Calculated properties

| Compound | Case | Functional | Remark | Result |
|---|---|---|---|---|
| clean Rh(111) surface | O atom (in C10H10Co2O4; bonded to C, and to Rh of the surface) of reacted dicobalt hexacarbonyl tert-butylacetylene (split into C10H10Co2O4 (on Rh) and 2 × CO (on Rh)), coverage 1.01 per nm² | RPBE ΔSCF on r2SCAN+rVV10 geometries | its lab check passed, but had no case like this; other products may be lower | O 1s core-electron binding energy (CEBE) from EF on a scale anchored to one measured line 530.85 eV |
| isolated Mn atom on a suspended pristine 1H-TaS₂ monolayer | at the transition state for passing through | rev-vdW-DF2 | - | absolute out-of-plane displacement from the sheet mid-plane 0.30 Å; electrons lost by Mn according to Bader charge analysis 0.47 e; Hirshfeld spin moment of Mn 0.77 μ_B; N↑ − N↓ 0.37 μ_B; r_min(Mn–S) 2.23 Å; r_min(Mn–Ta) 2.31 Å |
| substrate-free HfO₂ film 6 cation layers thick, cut parallel to the (010) plane of the monoclinic P21/c crystal | with 1 × (O replaced by 2 Cl) on each face per 26 Å² cell | r2SCAN+rVV10 | not checked against measurements | d_1,2 (cation layers numbered from the surface, mean of both surfaces) 2.691 Å; d_2,3 (cation layers numbered from the surface, mean of both surfaces) 2.588 Å; d_3,4 (cation layers numbered from the surface, mean of both surfaces) 2.599 Å |
| clean Si(001)-2×1 with a single Sn atom at the nearest non-bonded equivalent surface site | reaction AsH3(g) → AsH2* + H* (dissociative adsorption) at the two atoms of one dimer (bare Si and bare Si), 2.36 nm² cell | rev-vdW-DF2//r2SCAN+rVV10 | r2SCAN+rVV10 missed its lab check on barriers | ΔE‡ measured from the infinitely separated reactants -0.24 eV; reverse barrier height Eb,rev 1.99 eV |
| amorphous Si3N4 with 4.3 NH2 and 4.3 NH per nm² | reaction [C4H11N]* + HfCl4 → [C4H11N]·HfCl4 at a full inhibitor layer of butylamine (bound by BuNH2 → C4H11N*; 1.7 per nm²), less one molecule per cell,, 1.16 nm² cell | ωB97M-V//r2SCAN+rVV10 | not checked against measurements; its edge-sharing tetrahedra may be unusually reactive; one patch of a glass that a learned potential made; the reference layer relaxed to a lower form; the slab has a lower form | transition-state level, with the zero of energy at the separated reactants -0.60 eV; barrier height measured from the adsorbed state 2.33 eV; reaction energy to the adsorbed products, relative to the separated reactants -0.76 eV; ΔE, separated reactants → separated products 0.69 eV |
| ZB GaN containing 12.5% scandium (cation basis) | stress-free, one quasi-random Ga42Sc6N48 cell | HSE06 on r2SCAN+rVV10 geometries | not checked against measurements | ΔE vs. wurtzite (B4) 34.0 meV per formula unit |
| amorphous mixed oxide of indium, gallium and zinc in the atomic proportions 3:1:2 | O atom (bonded to 2 In and 1 Ga at 1.83 to 2.15 Å), defect-free, quenched sample 4 | r²SCAN | such values missed their lab check; a learned potential made the glass | ¹⁷O quadrupolar coupling constant C_Q 5.51 MHz; asymmetry parameter of the nuclear quadrupole interaction 0.41 |
| amorphous indium gallium oxide with an atomic In:Ga ratio of 1:1 | O atom (bonded to 3 In and 1 Ga; 3.75 Å from the defect) at an O vacancy holding one H (charge +1; as H on metal; the missing O was bonded to 3 In; nearest metals In at 2.0 Å, In at 2.2 Å, In at 2.5 Å, Ga at 3.4 Å and In at 3.4 Å) | HSE06 on r2SCAN geometries | such values missed their lab check; a learned potential made the glass | ¹⁷O quadrupolar coupling constant C_Q 1.43 MHz |
| InP (indium phosphide) | oxygen-hydrogen pair (O_P–Hᵢ), charge +2, atom: P with 4 In at 2.51 to 2.61 Å, 2.9 Å from the defect | r²SCAN | - | ground-state Bader charge of P -0.83 e; shift in the QTAIM atomic charge of P from its value in the defect-free crystal -0.01 e |
| cyclo[C(CH₂CH₃)(SiH₃)CHCHCHCH]* → cyclo[C(CH₂CH₃)(SiH₂)CHCHCHCH]* + H* on δ-Ni₂Si(100) with Ni termination, lattice axes ordered b < a < c | - | optB88-vdW//rev-vdW-DF2 | not checked against measurements | ΔE of reaction with adsorbates at infinite separation -0.03 eV |
| LaErO₃ with the perovskite structure | stress-free, space group Pnma, pseudocubic axes a ≤ b ≤ c, single domain at 0 K and fixed strain | r2SCAN+rVV10 with PBEsol's Born charges and ε∞ | not checked against measurements | dielectric constant along c between fields of ±1 MV/cm 42.9; induced polarization along c at 1 MV/cm 3.71 μC/cm²; volumetric capacitive energy density at 1 MV cm⁻¹ along c 1.85 J/cm³ |
| gaseous TiEtCl | name: chloro(ethyl)titanium | ωB97M-V//ωB97X-D3(BJ) | not a one-electron transition, so may not be a spectrum's first strong band | ΔE for cation relaxation from the neutral equilibrium structure -0.30 eV |
| pristine p(2×2)-reconstructed Si(100) with buckled dimers | O atom (bonded to S, and to Si of the surface; one of 2 alike) of intact adsorbed SO2, coverage 0.85 per nm² | r2SCAN ΔSCF on r2SCAN+rVV10 geometries | its lab check passed, but had no case like this | binding energy Eb of the oxygen 1s level with respect to the vacuum level of the surface without adsorbates (calibrated to one measured line) 536.78 eV |
| HfO₂ (amorphous) contacted on both sides by Ti₃AlC(001) | Al atom (bonded to 8 Ti at 2.75 to 3.11 Å and 2 Hf at 3.01 to 3.22 Å; in the electrode's outer plane) in a stack | r2SCAN ΔSCF | atoms' shifts narrowly missed their lab check; one small model of the interface; the stack's own moments are left out; the frozen core made Al's shifts 12% off in test molecules | ΔEB(Al 2p) relative to the mean line inside the electrode -0.25 eV |
| one Sb atom on free-standing pristine monolayer 1T-SnS2 | - | r2SCAN+rVV10 | this method missed its lab check; may not be converged | E_sheet + E_free atom − E_sheet+atom at the most stable site 0.83 eV; saddle-point energy for permeation relative to the free atom 2.44 eV; energy change on moving one Sb atom from the bulk to its most stable site 1.96 eV; ETS for penetration vs. bulk Sb 5.23 eV |
| [CuI(H₂O)₄]⁺ cation in water | square pyramidal, doublet | B3LYP-D4/C-PCM with no outer waters | - | O–H distance for the bond involving the most positive hydrogen atom 0.974 Å; ZPVE 260.2 kJ/mol; coordination number of Cu 5 |